PBEsol predicts that sodium lithium silver iodide (NaLi<sub>2</sub>AgI<sub>4</sub>) (I-42m) has a Debye temperature (elastic) of 97.70 K. PET-MAD-S 1.6 (machine-learned potential) gives yttrium silver sulfide (Y<sub>5</sub>AgS<sub>4</sub>) (C2/m) a Debye temperature (elastic) of 304.5 K. MACE-MPA-0 (machine-learned potential) predicts that Pb<sub>6</sub>SSe<sub>5</sub> (C2/m) has a Debye temperature (elastic) of 180.4 K. PBEsol gives strontium beryllium phosphide (Sr<sub>2</sub>BeP<sub>2</sub>) (Cmc2<sub>1</sub>) a Debye temperature (elastic) of 338.5 K. GAM gives BaPbTiSnO6 (Pmmm) a Debye temperature (elastic) of 457.7 K. PBEsol predicts that Mg2Cd2S3Se (Amm2) has a Debye temperature (elastic) of 243.8 K. PET-OMat-S (machine-learned potential) predicts that Mg4TeSeS10 (P-1) has a Debye temperature (elastic) of 311.9 K. PBEsol gives Ti2SnN (R3m) a Debye temperature (elastic) of 480.0 K. PBEsol predicts that francium tin iodide (Fr<sub>2</sub>SnI<sub>4</sub>) (I4/mmm) has a Debye temperature (elastic) of 89.47 K. MACE-MPA-0 (machine-learned potential) predicts that intermetallic Mo<sub>2</sub>WPt<sub>6</sub>Ni<sub>3</sub> (Cmmm) has a Debye temperature (elastic) of 329.7 K. PET-MAD-S 1.6 (machine-learned potential) predicts that Al<sub>2</sub>As<sub>2</sub>InN (Cm) has a Debye temperature (elastic) of 385.3 K. PBEsol gives Al<sub>3</sub>As<sub>2</sub>GaSb<sub>2</sub> (Amm2) (remark: doubtful: two programs disagree under PBEsol) a Debye temperature (elastic) of 241.4 K.